Crystal; Symmetry; Case; Theory; Remark; Result
InGaZnO4 (amorphous, low density, 5.53 g/cm³); -; O atom (bonded to 1 In and 1 Ga at 1.80 to 2.01 Å), defect-free, quenched sample 4; r²SCAN with semicore states; "such values missed their lab check; a learned potential made the glass"; electric quadrupole coupling constant C_Q of the O-17 nucleus 5.59 MHz
bare m-HfO2(-111); -; "band of the Mo-O stretch of O bonded to Hf and Mo (the lower in wavenumber of 2 such; one mode per cell) at the reacting site after the step MoO2Cl2 → MoO2Cl* + Cl*, 1.3 nm² cell"; rev-vdW-DF2; "not checked against measurements; the product may have lower forms"; IR intensity per cell with the field normal to the surface 19 km/mol
clean ruthenium (0001) surface; -; reaction H2 → H* + H*, 1.01 nm² cell; rev-vdW-DF2//r²SCAN+rVV10; r2SCAN+rVV10 missed its lab check on barriers; energy of the transition state with respect to the separated reactants -0.48 eV
a-SiO2 with Si-CH3 species at an areal density of 4.1 nm⁻²; -; etch step (*O)3Si(CH3) + HF(g) + H2O(g) → (*O)2SiF(CH3) + *OH + H2O(g) (HF breaking the Si-O back bond, with H2O as the proton's relay), at the Si that starts bonded to O at 1.61, O at 1.64, O at 1.66 and C at 1.84 Å, whose 1.66 Å bond breaks, 1.45 nm² cell; r²SCAN+rVV10; "one patch of a glass that a learned potential made; one site of one small amorphous model"; "pre-reaction highest occupied energy level of the slab with respect to vacuum -7.25 eV; vacuum-referenced lowest unoccupied eigenvalue of the slab prior to the step -1.11 eV; change in the slab's outward dipole per simulation cell on going from the unreacted surface to the saddle point -0.30 e Å"
rutile O2Sn; P4_2/mnm; substitutional Mg on the Sn site, charge +1, spin 3/2, about Cs symmetry, nucleus: Sn with 6 O at 2.02 to 2.20 Å, 2.2 Å from the atom with the most spin, mean of 2 alike; DD-PBE0 on HSE06 geometries; "a lower, rearranged state exists; the ground state is unsure"; site spin magnetisation (Voronoi-cell integration) -0.007 electrons